At the r2SCAN meta-GGA level, Y2Mn4C5 in C2/m shows an incompressibility of 140 GPa.

At the the relaxation of a second structure type (r2SCAN+rVV10) level, CsInO₂ in I-42d shows a computed Kohn–Sham gap of the α-NaFeO₂-type polymorph of 2.78 eV.

At the the learned potential PET-MAD, at its own relaxed structure and not DFT's level, Ag2AlBO4 in P-1 shows an equilibrium volume predicted by a machine-learned interatomic potential of 12.49 Å³/atom, a formation energy ΔEf with structures relaxed and evaluated by a machine-learned interatomic potential of -1.849 eV/atom and a machine-learned force field energy above the hull of competing phases at MLFF-optimised geometries of 88 meV/atom.

At the DFT (PBEsol) level, LaCoPt₄ in P6/mmm shows a largest atomic magnetic moment of 0.98 Bohr magnetons, a spontaneous magnetization of 0.00 T, a magnitude of the spin polarisation P at the Fermi energy of 0.00 % and a magnetic energy difference ΔE = E_other − EFM (lowest-energy other order) of -22 meV per magnetic atom.

According to r2SCAN meta-GGA, VGaSi₂ in P4/nmm has a volume per atom of 13.9 Å³/atom.

At the r2SCAN meta-GGA level, Ti₃Ag₂Ge₃ in Cmcm shows a net magnetic moment μ of 0.00 μB/atom.

According to r2SCAN meta-GGA, ordered Cs₀.₈Rb₀.₂Au in P4/mmm has a computed band gap of 1.13 eV.

At the r2SCAN meta-GGA level, the (012) surface plane of MnFeSi in Pnma shows a surface formation energy of 2.08 J m⁻².